{"formula": "amorphous oxide of In and Zn in the atomic ratio 1:5", "case": "Zn atom (bonded to 4 O; 2.93 Å from the defect) at interstitial H (charge -1; as a hydroxyl; nearest metals Zn at 2.4 Å, Zn at 2.6 Å, Zn at 2.7 Å, Zn at 2.9 Å and Zn at 3.0 Å)", "xc": "HSE06 on r²SCAN geometries", "remark": "such values missed their lab check; a learned potential made the glass; it may ionize in a larger cell; metals trap two of the electrons, and in HSE06 such forms are almost never as stable as charge +1", "zinc-67 quadrupolar coupling C_Q [MHz]": -27.4}
{"formula": "amorphous indium gallium zinc oxide with an atomic ratio of In:Ga:Zn = 1:3:2", "case": "Zn atom (bonded to 4 O; 2.91 Å from the defect) at an O vacancy with one H 3.6 Å away (charge -1; as H on metal; the missing O was bonded to 1 Ga and 3 Zn; the metals nearest to the vacant site are Zn at 1.2 Å, Ga at 1.6 Å, Zn at 2.4 Å, Ga at 3.0 Å and Ga at 3.5 Å)", "xc": "HSE06 on r²SCAN geometries", "remark": "such values missed their lab check; a learned potential made the glass; metals trap two of the electrons, and in HSE06 such forms are almost never as stable as charge +1", "zinc-67 quadrupolar coupling C_Q [MHz]": 48.2}